Calculated properties

GaAl2In3P5As (P1)
functional: DFT (PBE)
formation energy referenced to the Cm phases of In3Ga3P5As and In3Al3P5As: 0.948 meV per atom

Ga2AlIn3P5As (P1)
functional: SCAN
remark: doubtful: it includes the strain energy of another functional's geometry
formation energy referenced to the Cm phases of In3Ga3P5As and In3Al3P5As: 0.936 meV per atom

GaAl5In6P10As2 (P1)
functional: SCAN
remark: doubtful: it includes the strain energy of another functional's geometry
formation energy referenced to the Cm phases of In3Ga3P5As and In3Al3P5As: 0.748 meV per atom